## GeSi3O8 (C2)
DFT (PBE) results
remark: doubtful: it includes the strain energy of another functional's geometry
ΔEf: -2.41 eV per atom

## InSr₂SbO₆ (P4/mmm)
DFT (PBEsol) results
ΔEf: -2.17 eV per atom

## scandium yttrium aluminum nitride (ScYAlN₃) (I4mm)
SevenNet-0 (machine-learned potential) results
ΔEf: -1.43 eV per atom

## intermetallic MnFePtNi (Pmmm)
DFT (PBEsol) results
remark: doubtful: it includes the strain energy of another functional's geometry
ΔEf: -0.08 eV per atom

## Ba2Ge2Se3Te3 (Cm)
PET-OMat-S (machine-learned potential) results
ΔEf: -0.74 eV per atom

## IrNi2 (I4/mcm)
DFT-LDA results
remark: doubtful: it includes the strain energy of another functional's geometry
ΔEf: 0.49 eV per atom

## barium titanium hafnium oxide (BaTi₂HfO₆) (P4/mmm)
DFT (PBE) results
ΔEf: -2.69 eV per atom

## ScPb2TaO6 (P4/mmm), started as Pmmm
WC results
ΔEf: -2.57 eV per atom

## BaSrHf2O6 (Fm-3m)
rSCAN results
remark: doubtful: it includes the strain energy of another functional's geometry
ΔEf: -3.74 eV per atom

## WSeO₆ (P4/mmm)
DFT (PBE) results
remark: doubtful: it includes the strain energy of another functional's geometry
ΔEf: -0.92 eV per atom

## intermetallic IrCo₅ (C2/m)
DFT-LDA results
remark: doubtful: it includes the strain energy of another functional's geometry
ΔEf: 0.06 eV per atom

## In2Ga2AlP5 (R3m)
TPSS results
remark: doubtful: it includes the strain energy of another functional's geometry
ΔEf: -0.34 eV per atom